DFT results

YAg8Ga4 in I4/mmm was studied in r2SCAN, where its mean Bader basin volume (Y) equals 16.8 Å³, its mean Bader basin volume (Ag) equals 18.8 Å³ and its mean Bader basin volume (Ga) equals 15.3 Å³.
Within r2SCAN, LaAg4Al8 in #139 is found to have a mean Bader basin volume (La) of 22.6 Å³, a mean Bader basin volume (Ag) of 22.4 Å³ and a mean Bader basin volume (Al) of 15.0 Å³.